{"compound": "indium gallium zinc oxide", "space_group": "P2/m, #10", "system": "Re_{Ga}, cation-ordered structure, total magnetic moment 2 μB for q = +2 and 3 μB for q = +1", "method": "DD-r²SCAN", "remark": "from an extrapolated curve; such barriers missed their lab check, and real ones can be far lower", "electron capture barrier Eb (classical, CCD, initial charge state q = +2) [eV]": 0.07, "Marcus barrier height for electron trapping at the defect with charge +2 [eV]": 0.07, "ΔEb for hole capture, q = +1 (classical, from potential energy curves along the configuration coordinate) [eV]": 0.62, "Marcus barrier height for hole trapping at the defect with charge +1 [eV]": 0.55}
{"compound": "perovskite modification of SrTiO3", "system": "zero-stress I4/mcm structure, apc ≤ bpc ≤ cpc, single domain, fixed strain, T = 0 K", "method": "LDA", "remark": "the same calculation in r2SCAN+rVV10 missed its lab check; functionals disagree on whether it's polar; the soft mode is very sensitive to the pseudopotentials; omits the quantum motion that keeps real SrTiO3 non-polar", "dielectric constant along c between fields of ±1 MV/cm": 195, "induced polarization ΔPc (E ∥ c, 1 MV/cm) [μC/cm²]": 17.18, "energy storage density at 1 MV/cm along c [J/cm³]": 5.92}